{"compound": "α-cristobalite SiO2(101) with mixed OSiMe3/OH termination (2.4 and 2.4 nm⁻², respectively)", "system": "etch step (*O)Si(CH3)3 + FNO(g) → (*O)SiF(CH3)2 + CH3(NO)(g) (FNO replacing CH3), A = 1.63 nm² per surface cell", "method": "r²SCAN+rVV10", "zero-point correction to the activation barrier (from the adsorbed state) [eV]": 0.04, "zero-point correction to the transition-state energy (relative to the separated reactants) [eV]": 0.05, "zero-point correction to the adsorption energy before reaction [eV]": 0.02, "zero-point correction to the reaction energy (from the separated reactants to the separated products) [eV]": 0.04}
{"compound": "clean (110) surface of Mo", "system": "reaction aniline → NHPh* + H* (dissociative adsorption), lateral cell area of 1.12 nm²", "method": "r²SCAN+rVV10", "zero-point correction to the activation barrier (from the adsorbed state) [eV]": -0.20, "zero-point correction to the transition-state energy (relative to the separated reactants) [eV]": -0.27, "zero-point correction to the adsorption energy before reaction [eV]": -0.07, "zero-point correction to the reaction energy (from the separated reactants to the product) [eV]": -0.21}
{"compound": "H-covered GaN(0001), with one In atom in the nearest like top site that isn't bonded to the site", "system": "reaction H* + H* → H2(g) (recombinative desorption) at two neighbouring top atoms (Ga-H and Ga-H), 3/4 ML H, 1.05 nm² supercell", "method": "r²SCAN+rVV10", "zero-point correction to the activation barrier [eV]": -0.08, "zero-point correction to the reaction energy (to the separated products) [eV]": -0.14}
{"compound": "otherwise uncovered (10-10) surface of AlN", "system": "reaction H* + H* → H2(g) (recombinative desorption) at two bonded surface atoms (Al-H and N-H), lateral cell area of 1.23 nm²", "method": "r²SCAN+rVV10", "zero-point correction to the activation barrier [eV]": -0.11, "zero-point correction to the reaction energy (to the separated products) [eV]": -0.22}
{"compound": "Si(111) with one H bonded to every outermost Si atom", "system": "etch step (*Si)SiCl3 + Cl2(g) → *SiCl + SiCl4(g) (Cl2 breaking the last Si-Si back bond), A = 1.15 nm² per surface cell", "method": "r²SCAN+rVV10", "zero-point correction to the activation barrier (from the adsorbed state) [eV]": -0.02, "zero-point correction to the transition-state energy (relative to the separated reactants) [eV]": 0.00, "zero-point correction to the adsorption energy before reaction [eV]": 0.02, "zero-point correction to the reaction energy (from the separated reactants to the separated products) [eV]": 0.03}
{"compound": "Cu(111) + 1.1 H nm⁻² (terrace)", "system": "etch step *Cu + *H → CuH(g) (the Cu is an adatom, and takes H from the terrace), A = 0.88 nm² per surface cell", "method": "r²SCAN+rVV10", "zero-point correction to the activation barrier [eV]": -0.04, "zero-point correction to the reaction energy (to the separated products) [eV]": -0.07}
{"compound": "H-covered Si(001)-2×1", "system": "reaction GeH4(g) + H* → GeH3* + H2(g) (exchange with a surface group; the molecule's Ge atom gives one of its own H atoms to the leaving group, and takes the surface's) at a surface Ge atom next to Ge, 2.36 nm² cell", "method": "r²SCAN+rVV10", "zero-point correction to the activation barrier (from the adsorbed state) [eV]": -0.12, "zero-point correction to the transition-state energy (relative to the separated reactants) [eV]": -0.09, "zero-point correction to the adsorption energy before reaction [eV]": 0.03, "zero-point correction to the reaction energy (from the separated reactants to the separated products) [eV]": -0.10}
{"compound": "clean Si0.75Ge0.25(001)-(2×1) with ain-plane = a_Si (ε = −1.0%)", "system": "reaction SiH2Cl2(g) → SiHCl2* + H* (dissociative adsorption; SiHCl2 goes to the Ge atom and H to the Si atom) at the two atoms of one dimer (bare Si and bare Ge), lateral cell area of 2.36 nm²", "method": "r²SCAN+rVV10", "remark": "one random arrangement of the alloy", "zero-point correction to the activation barrier (from the adsorbed state) [eV]": -0.02, "zero-point correction to the transition-state energy (relative to the separated reactants) [eV]": -0.01, "zero-point correction to the adsorption energy before reaction [eV]": 0.01, "zero-point correction to the reaction energy (from the separated reactants to the product) [eV]": 0.02}